Simulation summary

PBE+D3(BJ) gives trigonal BiSb5Te6 (space group P3m1, No. 156) (uniaxially strained by +1% along [11-20]) a lattice parameter a of 4.320 Å, a c-axis lattice parameter of 23.32 Å, a mass density of 6.936 g/cc, an average nearest-neighbour interatomic distance of 3.032 Å, a d_min(Te–first shell) of 3.008 Å and a longest Te bond length in the first coordination shell of 3.387 Å.
DFT (PBE) gives cubic SnO2 (space group Fd-3m, No. 227) a lattice parameter a of 8.915 Å, a mass density of 2.825 g/cc, an average nearest-neighbour interatomic distance of 1.930 Å and a minimum distance from Sn to any other atom of 1.930 Å. In the lab, SnO2 (tetragonal, hexagonal or orthorhombic) shows a density of 6.95 g/cm³.